r2SCAN run on trigonal AlMn₈Ti₃ in P3m1, #156, neutral missing Mn atom (VMn) (site 1 of 4), 36-atom host supercell (remark: doubtful) finished: degree of spin polarisation around E_F = 18.62 %, largest on-site spin moment = 2.722 Bohr magnetons
LDA run on tetragonal AlFe₂Ti in P4/mmm, #123 (remark: doubtful: the average over energy may be far from the value at the Fermi level itself, and can even change the other way) finished: degree of spin polarisation around E_F = -30.60 %
r²SCAN+rVV10 run on 6R-TaSe2 in R3m, Cr substituting for Ta (site 1 of 2), 1 in 8 finished: degree of spin polarisation around E_F = -1.40 %, net spin magnetization integrated over the cell = 2.467 Bohr magnetons, largest on-site spin moment = 2.951 Bohr magnetons
LDA run on tetragonal Co₂Sr₃O₄Cl₂ in I4/mmm, #139, (101)-oriented surface, film thickness 11.4 Å finished: degree of spin polarisation around E_F = -81.47 %, largest on-site spin moment = 2.238 Bohr magnetons
r2SCAN run on rock salt chromium nitride, (001)-oriented surface, film thickness 4.1 Å (remark: not the ground state) finished: degree of spin polarisation around E_F = 97.34 %
PBEsol run on tetragonal CuAuNi₂ in I-4m2, #119, (100)-oriented surface, film thickness 5.5 Å (remark: doubtful) finished: degree of spin polarisation around E_F = -64.83 %
r2SCAN run on 2H-silver nickelate in P6₃/mmc, #194 finished: degree of spin polarisation around E_F = 99.57 %
r2SCAN run on orthorhombic Co₂Te₂ClBr in Pmm2, #25, isolated sheet, 2 layers thick (remark: doubtful) finished: degree of spin polarisation around E_F = 2.08 %